## YInSe2 [R-3m]
r2SCAN results
heat of formation: -1.51 eV/atom